Crystal  Symmetry  Functional  Smallest first-neighbour distance of sulfur [Å]  d<sub>max</sub> from S to its first coordination shell [Å]
monoclinic In6 S1 Se4 Te1  Cm, #8  PBE+D3(BJ)  2.585  2.630
monoclinic digallium trisulfide  -  PBE  2.242  2.375